Computed values

With HISS, we obtain for MgCd3STe3 (R3m) a mean electron effective mass of 0.18 m_e.